[LDA] AlCu2Ta (P4/mmm, #123), lattice parameters set to TaCo2Al values (remark: doubtful): density of states N(E) averaged over approximately EF ± 0.2 eV = 0.479 states/eV per atom